According to LAK with a full core hole on r2SCAN geometries, an O atom (neighbours Ga at 1.87 Å (which has 4 O), Ga at 1.89 Å (4 O), Ga at 1.91 Å (4 O)) in amorphous Ga-Zn mixed oxide with a molar Ga-to-Zn ratio of 5:1 (no defects, quench #6, broadening = 1 eV, energy calibrated to expt. ZnO peak) (remark: not checked against measurements; a learned potential made the glass) has an O K-edge XAS peak cross-section (1st of 3 peaks) of 1.41 Mb, a maximum cross-section σ_max of O K-edge absorption peak 2 of 3 of 1.00 Mb and a σ_peak (O K-edge XAS, peak 3 of 3) of 0.47 Mb.

At the r2SCAN with half a core hole level, an O atom (of a hydroxyl; neighbours Ga at 2.08 Å (which has 5 O), In at 2.18 Å (5 O), In at 2.38 Å (6 O); H at 0.989 Å; 0.99 Å from the defect) at interstitial H (charge +1; as a hydroxyl; nearest metals Ga at 2.4 Å, Zn at 2.5 Å, In at 2.6 Å, In at 2.8 Å and Zn at 3.4 Å) in amorphous In-Ga-Zn-O (In:Ga:Zn = 1:4:1) (convolved with a 1 eV broadening function, energies calibrated on the observed peak of ZnO) (remark: not checked against measurements; a learned potential made the glass) shows a height of the only peak in the O K-edge absorption cross-section of 1.39 Mb.

According to LAK with a full core hole on r2SCAN geometries, an O atom (of a hydroxyl; neighbours Ga at 1.91 Å (which has 4 O), Ga at 1.98 Å (5 O), In at 2.50 Å (6 O); H at 0.983 Å; 0.98 Å from the defect) at interstitial H (charge +1; as a hydroxyl; nearest metals Ga at 2.4 Å, Ga at 2.5 Å, Ga at 2.8 Å, Ga at 2.8 Å and In at 3.2 Å) in amorphous In-Ga-Zn-O (In:Ga:Zn = 2:3:1) (convolved with a 1 eV broadening function, energies calibrated on the observed peak of ZnO) (remark: not checked against measurements; a learned potential made the glass) has an O K-edge XAS peak cross-section (1st of 2 peaks) of 1.37 Mb and a maximum cross-section σ_max of O K-edge absorption peak 2 of 2 of 1.31 Mb.

According to LAK with a full core hole on r2SCAN geometries, an O atom (neighbours Ga at 1.87 Å (which has 4 O), Zn at 1.96 Å (4 O), Zn at 2.03 Å (4 O), Zn at 2.04 Å (4 O)) in amorphous In-Ga-Zn oxide (In:Ga:Zn = 1:3:6) (defect-free, quenched sample 7, 1 eV broadening, energy scale calibrated to ZnO's measured peak) (remark: not checked against measurements; a learned potential made the glass) has an O K-edge XAS peak cross-section (1st of 4 peaks) of 1.01 Mb, a maximum cross-section σ_max of O K-edge absorption peak 2 of 4 of 1.08 Mb, a σ_peak (O K-edge XAS, peak 3 of 4) of 0.48 Mb and a photoabsorption cross-section σ at O K-edge peak 4 of 4 of 0.43 Mb.

According to r2SCAN with half a core hole, an O atom (neighbours In at 2.06 Å (which has 5 O), In at 2.08 Å (5 O), In at 2.08 Å (5 O); 2.52 Å from the defect) at an O vacancy (charge +2; the missing O was bonded to 4 In; nearest metals In at 2.4 Å, In at 2.4 Å, In at 2.4 Å, In at 2.5 Å and In at 3.1 Å) in amorphous In2O3 (1 eV broadening, energy scale calibrated to ZnO's measured peak) (remark: not checked against measurements; a learned potential made the glass) has an O K-edge XAS peak cross-section (1st of 4 peaks) of 1.07 Mb, a maximum cross-section σ_max of O K-edge absorption peak 2 of 4 of 0.64 Mb, a σ_peak (O K-edge XAS, peak 3 of 4) of 0.66 Mb and a photoabsorption cross-section σ at O K-edge peak 4 of 4 of 0.60 Mb.

At the r2SCAN with half a core hole level, an O atom (neighbours Ga at 1.88 Å (which has 5 O), Zn at 2.02 Å (5 O), In at 2.21 Å (6 O), In at 2.38 Å (4 O); 3.44 Å from the defect) at an O vacancy (charge 0; the missing O was bonded to 1 In, 1 Ga and 2 Zn; nearest metals Zn at 1.7 Å, In at 1.7 Å, Ga at 2.0 Å, Zn at 2.4 Å and Zn at 3.5 Å) in amorphous In-Ga-Zn-O (In:Ga:Zn = 2:1:3) (convolved with a 1 eV broadening function, energies calibrated on the observed peak of ZnO) (remark: not checked against measurements; a learned potential made the glass; it may ionize in a larger cell; includes a lasting rearrangement of the glass) shows an O K-edge XAS peak cross-section (1st of 3 peaks) of 1.14 Mb, a maximum cross-section σ_max of O K-edge absorption peak 2 of 3 of 1.16 Mb and a σ_peak (O K-edge XAS, peak 3 of 3) of 0.43 Mb.

According to r2SCAN with half a core hole, an O atom (neighbours Ga at 1.86 Å (which has 5 O), Ga at 1.90 Å (4 O), Zn at 2.04 Å (4 O), Zn at 2.17 Å (4 O)) in amorphous Ga-Zn mixed oxide with a molar Ga-to-Zn ratio of 1:5 (no defects, quench #6, broadening = 1 eV, energy calibrated to expt. ZnO peak) (remark: not checked against measurements; a learned potential made the glass) has an O K-edge XAS peak cross-section (1st of 2 peaks) of 1.46 Mb and a maximum cross-section σ_max of O K-edge absorption peak 2 of 2 of 0.68 Mb.

At the r2SCAN with half a core hole level, an O atom (neighbours Ga at 1.81 Å (which has 4 O), Zn at 1.93 Å (4 O), Zn at 2.02 Å (5 O), Zn at 2.10 Å (5 O)) in amorphous Ga-Zn mixed oxide with a molar Ga-to-Zn ratio of 1:2 (no defects, quench #3, broadening = 1 eV, energy calibrated to expt. ZnO peak) (remark: not checked against measurements; a learned potential made the glass) shows an O K-edge XAS peak cross-section (1st of 4 peaks) of 0.86 Mb, a maximum cross-section σ_max of O K-edge absorption peak 2 of 4 of 1.07 Mb, a σ_peak (O K-edge XAS, peak 3 of 4) of 0.79 Mb and a photoabsorption cross-section σ at O K-edge peak 4 of 4 of 0.97 Mb.

At the LAK with a full core hole on r2SCAN geometries level, an O atom (neighbours In at 2.04 Å (which has 5 O), In at 2.15 Å (6 O), In at 2.31 Å (6 O)) in amorphous In-Ga mixed oxide with a molar In-to-Ga ratio of 2:1 (no defects, quench #3, broadening = 1 eV, energy calibrated to expt. ZnO peak) (remark: not checked against measurements; a learned potential made the glass) shows an O K-edge XAS peak cross-section (1st of 3 peaks) of 1.06 Mb, a maximum cross-section σ_max of O K-edge absorption peak 2 of 3 of 0.67 Mb and a σ_peak (O K-edge XAS, peak 3 of 3) of 0.60 Mb.

According to r2SCAN with a full core hole, an O atom (neighbours Zn at 1.97 Å (which has 5 O), In at 2.06 Å (5 O), In at 2.12 Å (6 O)) in amorphous In-Ga-Zn-O (In:Ga:Zn = 1:2:1) (no defects, quench #7, broadening = 1 eV, energy calibrated to expt. ZnO peak) (remark: not checked against measurements; a learned potential made the glass) has an O K-edge XAS peak cross-section (1st of 4 peaks) of 0.83 Mb, a maximum cross-section σ_max of O K-edge absorption peak 2 of 4 of 0.77 Mb, a σ_peak (O K-edge XAS, peak 3 of 4) of 0.61 Mb and a photoabsorption cross-section σ at O K-edge peak 4 of 4 of 0.45 Mb.

At the r2SCAN with half a core hole level, an O atom (neighbours Ga at 1.92 Å (which has 4 O), Zn at 2.16 Å (4 O), In at 2.16 Å (6 O), In at 2.23 Å (5 O); 1.53 Å from the defect) at an O vacancy (charge +2; the missing O was bonded to 1 In and 2 Ga; nearest metals Ga at 2.0 Å, In at 2.1 Å, In at 2.8 Å, Ga at 3.0 Å and Ga at 3.1 Å) in a-InGaZnO₄ (cooling rate 270 K/ps) (convolved with a 1 eV broadening function, energies calibrated on the observed peak of ZnO) (remark: not checked against measurements; a learned potential made the glass) shows an O K-edge XAS peak cross-section (1st of 2 peaks) of 1.21 Mb and a maximum cross-section σ_max of O K-edge absorption peak 2 of 2 of 1.21 Mb.

According to LAK with a full core hole on r2SCAN geometries, the mean spectrum of 8 random O atoms in amorphous In-Zn mixed oxide with a molar In-to-Zn ratio of 5:1 (no defects, quench #4, broadening = 1 eV, energy calibrated to expt. ZnO peak) (remark: not checked against measurements; a learned potential made the glass) has an O K-edge XAS peak cross-section (1st of 2 peaks) of 0.98 Mb and a maximum cross-section σ_max of O K-edge absorption peak 2 of 2 of 0.66 Mb.

At the r2SCAN with a full core hole level, an O atom (neighbours Zn at 1.88 Å (which has 4 O), Zn at 1.94 Å (4 O), Zn at 1.97 Å (4 O), Zn at 1.99 Å (4 O)) in amorphous In-Zn mixed oxide with a molar In-to-Zn ratio of 1:3 (no defects, quench #6, broadening = 1 eV, energy calibrated to expt. ZnO peak) (remark: not checked against measurements; a learned potential made the glass) shows an O K-edge XAS peak cross-section (1st of 3 peaks) of 0.79 Mb, a maximum cross-section σ_max of O K-edge absorption peak 2 of 3 of 1.17 Mb and a σ_peak (O K-edge XAS, peak 3 of 3) of 0.40 Mb.

At the r2SCAN with a full core hole level, an O atom (of a hydroxyl; neighbours Zn at 1.94 Å (which has 4 O), In at 2.06 Å (5 O); H at 0.987 Å; 0.99 Å from the defect) at interstitial H (charge +1; as a hydroxyl; nearest metals Zn at 2.5 Å, In at 2.7 Å, Zn at 2.7 Å, In at 2.8 Å and In at 3.5 Å) in amorphous In-Ga-Zn-O (In:Ga:Zn = 2:1:2) (convolved with a 1 eV broadening function, energies calibrated on the observed peak of ZnO) (remark: not checked against measurements; a learned potential made the glass; includes a lasting rearrangement of the glass) shows a height of the only peak in the O K-edge absorption cross-section of 1.55 Mb.

At the r2SCAN with half a core hole level, an O atom (neighbours In at 2.06 Å (which has 5 O), Ga at 2.06 Å (5 O), Ga at 2.07 Å (5 O), In at 2.23 Å (6 O)) in amorphous In-Ga mixed oxide with a molar In-to-Ga ratio of 1:2 (no defects, quench #5, broadening = 1 eV, energy calibrated to expt. ZnO peak) (remark: not checked against measurements; a learned potential made the glass) shows an O K-edge XAS peak cross-section (1st of 2 peaks) of 1.28 Mb and a maximum cross-section σ_max of O K-edge absorption peak 2 of 2 of 0.87 Mb.

According to LAK with a full core hole on r2SCAN geometries, an O atom (neighbours Zn at 1.95 Å (which has 4 O), In at 2.10 Å (5 O), In at 2.17 Å (5 O), Zn at 2.21 Å (5 O)) in amorphous In-Ga-Zn oxide (In:Ga:Zn = 3:1:2) (defect-free, quenched sample 6, 1 eV broadening, energy scale calibrated to ZnO's measured peak) (remark: not checked against measurements; a learned potential made the glass) has an O K-edge XAS peak cross-section (1st of 3 peaks) of 1.07 Mb, a maximum cross-section σ_max of O K-edge absorption peak 2 of 3 of 0.50 Mb and a σ_peak (O K-edge XAS, peak 3 of 3) of 0.45 Mb.

According to r2SCAN with half a core hole, an O atom (neighbours Ga at 1.85 Å (which has 4 O), In at 2.16 Å (6 O), Ga at 2.19 Å (5 O), In at 2.42 Å (6 O)) in amorphous In-Ga-Zn-O (In:Ga:Zn = 3:2:1) (no defects, quench #6, broadening = 1 eV, energy calibrated to expt. ZnO peak) (remark: not checked against measurements; a learned potential made the glass) has an O K-edge XAS peak cross-section (1st of 2 peaks) of 1.14 Mb and a maximum cross-section σ_max of O K-edge absorption peak 2 of 2 of 0.93 Mb.

According to LAK with a full core hole on r2SCAN geometries, an O atom (neighbours Zn at 2.00 Å (which has 4 O), In at 2.09 Å (4 O), Zn at 2.11 Å (4 O), In at 2.30 Å (6 O); 2.69 Å from the defect) at an O vacancy (charge +2; the missing O was bonded to 2 In and 2 Zn; nearest metals Zn at 2.1 Å, In at 2.2 Å, In at 2.3 Å, Zn at 2.4 Å and Zn at 3.2 Å) in amorphous In-Ga-Zn-O (In:Ga:Zn = 5:1:6) (convolved with a 1 eV broadening function, energies calibrated on the observed peak of ZnO) (remark: not checked against measurements; a learned potential made the glass) has a height of the only peak in the O K-edge absorption cross-section of 1.18 Mb.

According to r2SCAN with half a core hole, an O atom (neighbours Zn at 1.86 Å (which has 4 O), Zn at 1.99 Å (4 O), Zn at 2.01 Å (4 O), Zn at 2.18 Å (5 O)) in amorphous In-Ga-Zn-O (In:Ga:Zn = 1:1:2) (no defects, quench #6, broadening = 1 eV, energy calibrated to expt. ZnO peak) (remark: not checked against measurements; a learned potential made the glass) has an O K-edge XAS peak cross-section (1st of 3 peaks) of 1.17 Mb, a maximum cross-section σ_max of O K-edge absorption peak 2 of 3 of 0.71 Mb and a σ_peak (O K-edge XAS, peak 3 of 3) of 0.61 Mb.

At the LAK with a full core hole on r2SCAN geometries level, an O atom (neighbours Zn at 1.92 Å (which has 4 O), Zn at 1.93 Å (4 O), Zn at 1.98 Å (4 O), Zn at 2.11 Å (5 O)) in amorphous In-Zn oxide (In:Zn = 1:5) (defect-free, quenched sample 6, 1 eV broadening, energy scale calibrated to ZnO's measured peak) (remark: not checked against measurements; a learned potential made the glass) shows an O K-edge XAS peak cross-section (1st of 3 peaks) of 0.86 Mb, a maximum cross-section σ_max of O K-edge absorption peak 2 of 3 of 0.80 Mb and a σ_peak (O K-edge XAS, peak 3 of 3) of 0.60 Mb.

At the LAK with a full core hole on r2SCAN geometries level, an O atom (neighbours Ga at 1.88 Å (which has 4 O), Ga at 1.91 Å (4 O), In at 2.18 Å (5 O), In at 2.26 Å (5 O)) in amorphous In-Ga mixed oxide with a molar In-to-Ga ratio of 1:1 (no defects, quench #8, broadening = 1 eV, energy calibrated to expt. ZnO peak) (remark: not checked against measurements; a learned potential made the glass) shows an O K-edge XAS peak cross-section (1st of 3 peaks) of 1.30 Mb, a maximum cross-section σ_max of O K-edge absorption peak 2 of 3 of 1.01 Mb and a σ_peak (O K-edge XAS, peak 3 of 3) of 0.60 Mb.

According to LAK with a full core hole on r2SCAN geometries, an O atom (neighbours Ga at 1.90 Å (which has 4 O), Ga at 1.93 Å (5 O), Zn at 2.05 Å (6 O), Zn at 2.12 Å (4 O)) in amorphous Ga-Zn mixed oxide with a molar Ga-to-Zn ratio of 2:1 (no defects, quench #1, broadening = 1 eV, energy calibrated to expt. ZnO peak) (remark: not checked against measurements; a learned potential made the glass) has an O K-edge XAS peak cross-section (1st of 4 peaks) of 1.01 Mb, a maximum cross-section σ_max of O K-edge absorption peak 2 of 4 of 1.02 Mb, a σ_peak (O K-edge XAS, peak 3 of 4) of 0.87 Mb and a photoabsorption cross-section σ at O K-edge peak 4 of 4 of 0.52 Mb.

According to r2SCAN with a full core hole, an O atom (neighbours Zn at 1.91 Å (which has 4 O), Zn at 1.98 Å (4 O), In at 2.20 Å (5 O), In at 2.39 Å (6 O); 2.67 Å from the defect) at an O vacancy (charge +2; the missing O was bonded to 3 In and 1 Zn; nearest metals In at 2.2 Å, In at 2.6 Å, Zn at 2.7 Å, In at 2.7 Å and In at 3.3 Å) in amorphous In-Ga-Zn-O (In:Ga:Zn = 2:1:1) (convolved with a 1 eV broadening function, energies calibrated on the observed peak of ZnO) (remark: not checked against measurements; a learned potential made the glass; includes a lasting rearrangement of the glass) has an O K-edge XAS peak cross-section (1st of 4 peaks) of 1.03 Mb, a maximum cross-section σ_max of O K-edge absorption peak 2 of 4 of 0.63 Mb, a σ_peak (O K-edge XAS, peak 3 of 4) of 0.45 Mb and a photoabsorption cross-section σ at O K-edge peak 4 of 4 of 0.40 Mb.

According to LAK with a full core hole on r2SCAN geometries, an O atom (neighbours Zn at 1.90 Å (which has 5 O), In at 2.13 Å (5 O), In at 2.14 Å (6 O)) in amorphous In-Ga-Zn oxide (In:Ga:Zn = 10:1:1) (defect-free, quenched sample 5, 1 eV broadening, energy scale calibrated to ZnO's measured peak) (remark: not checked against measurements; a learned potential made the glass) has an O K-edge XAS peak cross-section (1st of 5 peaks) of 0.71 Mb, a maximum cross-section σ_max of O K-edge absorption peak 2 of 5 of 0.76 Mb, a σ_peak (O K-edge XAS, peak 3 of 5) of 0.66 Mb, a photoabsorption cross-section σ at O K-edge peak 4 of 5 of 0.42 Mb and a photoabsorption cross-section σ at O K-edge peak 5 of 5 of 0.42 Mb.

At the LAK with a full core hole on r2SCAN geometries level, an O atom (neighbours In at 2.06 Å (which has 5 O), In at 2.15 Å (6 O), In at 2.25 Å (5 O)) in amorphous In-Ga-Zn oxide (In:Ga:Zn = 4:2:3) (defect-free, quenched sample 6, 1 eV broadening, energy scale calibrated to ZnO's measured peak) (remark: not checked against measurements; a learned potential made the glass) shows an O K-edge XAS peak cross-section (1st of 5 peaks) of 1.02 Mb, a maximum cross-section σ_max of O K-edge absorption peak 2 of 5 of 0.65 Mb, a σ_peak (O K-edge XAS, peak 3 of 5) of 0.42 Mb, a photoabsorption cross-section σ at O K-edge peak 4 of 5 of 0.41 Mb and a photoabsorption cross-section σ at O K-edge peak 5 of 5 of 0.42 Mb.

According to r2SCAN with half a core hole, an O atom (neighbours Ga at 1.89 Å (which has 5 O), Ga at 1.91 Å (5 O), Zn at 2.09 Å (4 O), Zn at 2.32 Å (5 O); 3.71 Å from the defect) at an O vacancy (charge +2; the missing O was bonded to 1 Ga and 3 Zn; nearest metals Ga at 2.1 Å, Zn at 2.7 Å, Zn at 2.8 Å, Zn at 2.9 Å and Ga at 3.2 Å) in amorphous Ga-Zn mixed oxide with a molar Ga-to-Zn ratio of 1:1 (convolved with a 1 eV broadening function, energies calibrated on the observed peak of ZnO) (remark: not checked against measurements; a learned potential made the glass; includes a lasting rearrangement of the glass) has an O K-edge XAS peak cross-section (1st of 2 peaks) of 1.37 Mb and a maximum cross-section σ_max of O K-edge absorption peak 2 of 2 of 0.82 Mb.

At the r2SCAN with a full core hole level, an O atom (neighbours Zn at 2.06 Å (which has 4 O), In at 2.13 Å (5 O), In at 2.13 Å (5 O), In at 2.19 Å (6 O)) in amorphous In-Ga-Zn-O (In:Ga:Zn = 2:2:1) (no defects, quench #5, broadening = 1 eV, energy calibrated to expt. ZnO peak) (remark: not checked against measurements; a learned potential made the glass) shows an O K-edge XAS peak cross-section (1st of 2 peaks) of 1.17 Mb and a maximum cross-section σ_max of O K-edge absorption peak 2 of 2 of 0.85 Mb.

According to r2SCAN with half a core hole, an O atom (neighbours Ga at 1.88 Å (which has 4 O), Ga at 1.98 Å (6 O), Ga at 2.00 Å (5 O), Ga at 2.30 Å (5 O)) in amorphous In-Ga oxide (In:Ga = 1:5) (defect-free, quenched sample 1, 1 eV broadening, energy scale calibrated to ZnO's measured peak) (remark: not checked against measurements; a learned potential made the glass) has an O K-edge XAS peak cross-section (1st of 2 peaks) of 1.37 Mb and a maximum cross-section σ_max of O K-edge absorption peak 2 of 2 of 1.25 Mb.

According to r2SCAN with a full core hole, an O atom (neighbours Zn at 1.98 Å (which has 4 O), Zn at 1.99 Å (4 O), Zn at 2.00 Å (4 O), In at 2.08 Å (5 O); 2.38 Å from the defect) at an O vacancy (charge +2; the missing O was bonded to 2 In and 2 Zn; nearest metals In at 2.4 Å, Zn at 2.5 Å, Zn at 2.7 Å, In at 2.8 Å and Zn at 2.9 Å) in amorphous In-Zn mixed oxide with a molar In-to-Zn ratio of 1:2 (convolved with a 1 eV broadening function, energies calibrated on the observed peak of ZnO) (remark: not checked against measurements; a learned potential made the glass; includes a lasting rearrangement of the glass) has an O K-edge XAS peak cross-section (1st of 5 peaks) of 0.83 Mb, a maximum cross-section σ_max of O K-edge absorption peak 2 of 5 of 0.80 Mb, a σ_peak (O K-edge XAS, peak 3 of 5) of 0.76 Mb, a photoabsorption cross-section σ at O K-edge peak 4 of 5 of 0.43 Mb and a photoabsorption cross-section σ at O K-edge peak 5 of 5 of 0.51 Mb.

According to LAK with a full core hole on r2SCAN geometries, an O atom (neighbours Zn at 2.05 Å (which has 5 O), In at 2.07 Å (5 O), In at 2.20 Å (5 O), In at 2.38 Å (6 O); 3.78 Å from the defect) at an O vacancy (charge 0; the missing O was bonded to 3 In and 1 Zn; nearest metals Zn at 1.8 Å, In at 1.8 Å, In at 2.5 Å, In at 2.7 Å and Zn at 3.8 Å) in amorphous In-Zn oxide (In:Zn = 2:1) (1 eV broadening, energy scale calibrated to ZnO's measured peak) (remark: not checked against measurements; a learned potential made the glass) has an O K-edge XAS peak cross-section (1st of 2 peaks) of 0.94 Mb and a maximum cross-section σ_max of O K-edge absorption peak 2 of 2 of 0.70 Mb.

At the LAK with a full core hole on r2SCAN geometries level, an O atom (neighbours Zn at 2.05 Å (which has 4 O), Zn at 2.08 Å (4 O), In at 2.10 Å (5 O), In at 2.16 Å (4 O); 2.46 Å from the defect) at an O vacancy (charge +2; the missing O was bonded to 3 In and 1 Zn; nearest metals In at 2.5 Å, In at 2.6 Å, Zn at 2.7 Å, In at 2.9 Å and In at 3.4 Å) in amorphous In-Ga-Zn oxide (In:Ga:Zn = 3:1:1) (1 eV broadening, energy scale calibrated to ZnO's measured peak) (remark: not checked against measurements; a learned potential made the glass) shows an O K-edge XAS peak cross-section (1st of 3 peaks) of 1.15 Mb, a maximum cross-section σ_max of O K-edge absorption peak 2 of 3 of 0.75 Mb and a σ_peak (O K-edge XAS, peak 3 of 3) of 0.56 Mb.